cubic ZrRhBi in F-43m, no. 216 by LDA -> hole mass (harmonic mean over directions) 0.350 m_e
rhombohedral RbScO<sub>2</sub> in R-3m, no. 166 by optB88-vdW (remark: doubtful) -> hole mass (harmonic mean over directions) 1.095 m_e
KRbAl2O4 in I-4 by r2SCAN -> hole mass (harmonic mean over directions) 1.962 m_e, highest zone-centre vibration of the computed cell 876.6 cm⁻¹, energy of mixing from RbAlO2 and KAlO2 in the I-42d structure 5.668 meV/atom
rhombohedral Li<sub>4</sub>CuBr<sub>5</sub> in R3m, no. 160 by r2SCAN -> hole mass (harmonic mean over directions) 1.225 m_e
tetragonal KNa<sub>3</sub>Te<sub>2</sub> in P-4m2, no. 115 by PBEsol (remark: doubtful) -> hole mass (harmonic mean over directions) 0.858 m_e
trigonal Si<sub>7</sub>C<sub>5</sub> in P31m, no. 157 by LDA -> hole mass (harmonic mean over directions) 0.609 m_e, shear modulus (Hill average) 148.2 GPa, Young's modulus (Hill average) 353.6 GPa, highest zone-centre vibration of the computed cell 813.7 cm⁻¹, energy of mixing from Si and C in the P63/mmc structure -53.19 meV/atom, Poisson's ratio (Hill average) 0.193
orthorhombic Mg<sub>3</sub>HfTi<sub>2</sub>Ir<sub>3</sub>Al<sub>3</sub> in Imm2, no. 44 by PBEsol (remark: doubtful) -> hole mass (harmonic mean over directions) 0.756 m_e
In3Ga3S3TeSe2 in P31m by vdW-DF3-opt1 -> hole mass (harmonic mean over directions) 0.273 m_e, energy of mixing from InGaSSe and InGaSTe in the P3m1 structure -0.441 meV/atom
rhombohedral Li<sub>3</sub>LuBr<sub>6</sub> in R3, no. 146 by r2SCAN -> hole mass (harmonic mean over directions) 0.984 m_e
Cs2CdGeCl6 in Fm-3m by r2SCAN -> hole mass (harmonic mean over directions) 0.619 m_e
rhombohedral In<sub>3</sub>Ga<sub>2</sub>As<sub>2</sub>P<sub>3</sub> in R3m, no. 160 by r2SCAN -> hole mass (harmonic mean over directions) 0.124 m_e
AgCuScAlS4 in I-4 by r2SCAN+D3(BJ) -> hole mass (harmonic mean over directions) 1.457 m_e, highest zone-centre vibration of the computed cell 429.6 cm⁻¹, energy of mixing from AgCuAl2S4 and AgCuSc2S4 in the I-42m structure -6.324 meV/atom